DFT results

Al7BN8 (space group Cm), Mn_B, an ordered alloy by HSE06 → nearest-neighbour Mn–N distance, charge state +2 1.80 angstrom, off-center distance of the Mn dopant, charge state +2 0.09 angstrom, nearest-neighbour Mn–N distance, charge state +1 1.88 angstrom, off-center distance of the Mn dopant, charge state +1 0.13 angstrom, nearest-neighbour Mn–N distance, charge state 0 1.92 angstrom, off-center distance of the Mn dopant, charge state 0 0.12 angstrom